DFT results

Formula	Symmetry	Case	Method	Remark	Surface energy per unit area [J/m²]
Fe2Zr3Si4	#12	(010) surface plane, 3.9 Å film	HISS	doubtful: it includes the strain energy of another functional's geometry	2.3
Hf3TaNi2	#42	(110) surface plane, 6.6 Å film	SevenNet-l3i5 (machine-learned potential)	-	1.5